First-principles data

r2SCAN molecular dynamics gives the recoil ejection of F from the surface of F-modified Ge(100) (6.3 F atoms/nm² added to the clean p(2×2) buckled-dimer surface) (outward normal impulse on an outermost fluorine atom bound to 1 surface germanium atom, recoil energy 5.165 eV, one trajectory in a 1.28 nm² simulation cell at 0 K) a magnetic moment within the F's atomic spheres (at 7.84 fs) of 0.00 μB, a magnetic moment within the F's atomic spheres (at 17.69 fs) of 0.00 μB, a magnetic moment within the F's atomic spheres (at 30.83 fs) of 0.49 μB, a magnetic moment within the F's atomic spheres (at 47.7 fs) of 0.61 μB and a magnetic moment within the F's atomic spheres (at 67.21 fs) of 0.62 μB.

r2SCAN molecular dynamics predicts that the recoil ejection of F from the surface of initially bare Al(110), then modified (added F: 8.9 per nm²) (kick along the outward normal to the F atom, which has 1 F-Al bond to the surface and is outermost, 0.90 nm² cell at 0 K, one trajectory after a recoil of 8.492 eV) has a magnetic moment within the F's atomic spheres (at 6.02 fs) of 0.00 μB, a magnetic moment within the F's atomic spheres (at 13.06 fs) of 0.00 μB, a magnetic moment within the F's atomic spheres (at 20.13 fs) of 0.00 μB, a magnetic moment within the F's atomic spheres (at 30.59 fs) of 0.38 μB, a magnetic moment within the F's atomic spheres (at 43.24 fs) of 0.47 μB and a magnetic moment within the F's atomic spheres (at 57.59 fs) of 0.52 μB.

r2SCAN molecular dynamics gives the recoil ejection of F from the surface of Si(111), with one H on each top Si atom, then modified (added HF: 5.2 per nm²) (kick along the outward normal to the F atom, which has 1 F-Si bond to the surface and is outermost, 1.15 nm² cell at 0 K, one trajectory after a recoil of 8.741 eV) a magnetic moment within the F's atomic spheres (at 71.68 fs) of 0.57 μB.

r2SCAN molecular dynamics gives the recoil ejection of F from the surface of aminated monoclinic HfO2(001), with 3.8 bridging NH2 and 3.8 bridging OH per nm², then modified (added HF: 0.9 per nm²) (PKA: F with 2 F–Hf bonds to the surface, depth from topmost atom: 1.60 Å, E_PKA = 10.18 eV, direction: outward normal, cell: 1.06 nm², temperature: 0 K, one trajectory) (remark: the fragment may still share charge with the slab where its flight was stopped) a magnetic moment within the F's atomic spheres (at 42.93 fs) of 0.00 μB, a magnetic moment within the F's atomic spheres (at 49.37 fs) of 0.00 μB, a magnetic moment within the F's atomic spheres (at 57.42 fs) of 0.00 μB, a magnetic moment within the F's atomic spheres (at 65.81 fs) of 0.00 μB and a magnetic moment within the F's atomic spheres (at 74.47 fs) of 0.18 μB.